DFT results

| Formula | Symmetry | System | Method | Remark | d_min(C-B) [Å] |
|---|---|---|---|---|---|
| TaB2 | P6/mmm, #191 | C_i center, another low site, C next to 2 B, 1.03 Å from the nearest ideal B site | r²SCAN | the real crystal is probably full of vacancies, unlike this ideal one | 1.50 |